Q: What does HSE06 give for trigonal Sc19SbGe12 (space group P312, trigonal)?
A: The density of electronic states g(E) within roughly 0.4 eV on either side of the Fermi level is 0.437 states/eV per atom.

Q: What does GGA-PBEsol give for tetragonal MgSc2Co (space group P4/mmm, tetragonal) (remark: doubtful)?
A: The Fermi-surface average of vF is 3.496 10⁵ m/s.

Q: What does MACE-MPA-0 (machine-learned potential) give for the point defect Re_W in tetragonal TiNbWAl5 (space group P4/mmm, tetragonal) (sublattice concentration 1/4)?
A: The energy of substitution is 0.0 eV.

Task: estimate the SevenNet-l3i5 (machine-learned potential) result for monoclinic V2MnPd8 (space group C2/m, monoclinic).
Answer: formation enthalpy -0.2 eV atom⁻¹

Q: What does B1WC give for monoclinic Ag2Al2Se3Te (space group C2, monoclinic)?
A: The calculated largest energy gap near the Fermi level is 2.089 eV and the calculated energy separation between the highest filled and lowest empty states is 2.089 eV.

Q: What does PET-OMAD-S (machine-learned potential) give for Zr3Pt3Al2Ga (space group Amm2)?
A: The Hill-averaged shear modulus GH is 50.31 GPa, the isotropic Young's modulus in the Voigt–Reuss–Hill (VRH) scheme is 136.0 GPa, the highest zone-center phonon frequency of the computed cell is 315.3 1/cm, the Poisson's ratio νH in the Hill approximation is 0.351, the longitudinal sound speed in the polycrystalline material is 4.588 km s⁻¹ and the vt (polycrystal) is 2.196 km s⁻¹.

Task: estimate the r2SCAN+SOC result for the point defect Ti_Zr in orthorhombic ZrIrGa2 (space group Cmcm, orthorhombic) (sublattice concentration 1/8).
Answer: density of electronic states g(E) within roughly 0.4 eV on either side of the Fermi level 0.424 states/eV per atom

Q: What does MACE-MPA-0 (machine-learned potential) give for tetragonal FeCoNi2Pt4 (space group I4/mmm, tetragonal)?
A: The formation enthalpy is -0.1 eV atom⁻¹.

Task: estimate the HSE06 result for the (10-10) hexagonal SrLa2Cu6 surface (space group P6/mmm, hexagonal) (film 6.4 angstroms in thickness).
Answer: calculated energy band gap 0.0 eV

Q: What does HSE06 give for monoclinic Ti2WCo3AlGe2 (space group Pm, monoclinic) (remark: doubtful: it includes the strain energy of another functional's geometry)?
A: The formation enthalpy is -0.2 eV atom⁻¹.

Task: estimate the GGA-PBEsol result for orthorhombic Pd2Se3 (space group Pbcn, orthorhombic).
Answer: formation enthalpy -0.3 eV atom⁻¹

Task: estimate the HISS result for orthorhombic ordered YSn1.5Si0.5 (space group C2221, orthorhombic).
Answer: density of electronic states g(E) within roughly 0.4 eV on either side of the Fermi level 0.353 states/eV per atom

Q: What does HSE06 give for hexagonal HfZr6In (space group P-6m2, hexagonal)?
A: The density of electronic states g(E) within roughly 0.4 eV on either side of the Fermi level is 0.614 states/eV per atom.

Q: What does r2SCAN+SOC give for the (010) orthorhombic V5Ir surface (space group Cmmm, orthorhombic) (film 12.5 angstroms in thickness)?
A: The surface energy is 3.3 J/m^2.

Q: What does PET-OMat-S (machine-learned potential) give for a vanadium dopant on a Cu site in cubic Cu3AsS4 (space group P-43m, cubic) (sublattice concentration 1/12)?
A: The energy of substitution is -1.3 eV.

Q: What does rev-vdW-DF2 give for a sheet of 12H-CdI2 (space group P-3m1) (3 layers)?
A: The calculated energy band gap is 2.1 eV.
When bulk CdI2 (phase not stated) is measured, the band gap is 3.5 eV.

Q: What does PET-OMAD-S (machine-learned potential) give for the point defect P_S (next to 3 In and 1 Rh) in orthorhombic RhIn2S4 (space group Imma, orthorhombic) (sublattice concentration 1/16)?
A: The energy of substitution is 0.8 eV.

Q: What does vdW-DF-cx give for the (11-20) rhombohedral SrNiAl2 surface (space group R3m, rhombohedral) (film 10.5 angstroms in thickness) (remark: doubtful)?
A: The density of electronic states g(E) within roughly 0.2 eV on either side of the Fermi level is 0.624 states/eV per atom.

Q: What does r²SCAN give for the (110) cubic Ba2MgSO6 surface (space group Fm-3m, cubic) (film 5.5 angstroms in thickness)?
A: The calculated direct gap Eg,dir is 1.990 eV.

Task: estimate the PET-OMat-S (machine-learned potential) result for orthorhombic TaV4Si (space group Cmmm, orthorhombic).
Answer: V/N 14 Å³ per atom

Q: What does r²SCAN give for the (010) orthorhombic NiAgIn2 surface (space group Imm2, orthorhombic) (film 8.6 angstroms in thickness) (remark: doubtful: the cells may differ in a second way, such as a distortion that only some of them made, so their differences needn't come from the stated change)?
A: The work function Φ is 3.9 eV.

Task: estimate the HSE06 result for the point defect S_P (site 4 of 8) in orthorhombic TlP5 (space group Pmc21, orthorhombic) (sublattice concentration 1/20).
Answer: energy of substitution 0.5 eV

Task: estimate the HSE06 result for the point defect Ag_i⁰ in trigonal KAgRuF6 (space group P312, trigonal) (27-atom host supercell).
Answer: calculated energy separation between the highest filled and lowest empty states 0.023 eV, total spin magnetic moment of the cell 5 μB and largest single-site spin moment (m_max) 1.174 μB

Task: estimate the PET-OMat-S (machine-learned potential) result for the (10-10) rhombohedral Li4BaBi2 surface (space group R-3m, rhombohedral) (film 4.2 angstroms in thickness) (remark: doubtful: the cells may differ in a second way, such as a distortion that only some of them made, so their differences needn't come from the stated change).
Answer: surface energy 0.5 J/m^2